{"compound": "[MoO3(C6H5O)(OH)]2- (solvent: water)", "system": "trigonal bipyramidal, singlet, ligand bound by 1 phenolic O; ligand, in any protonation state: phenolate", "method": "B3LYP-D4/C-PCM with 12 explicit outer waters", "number of H-bonds donated by the solute to the outer waters": 0.00}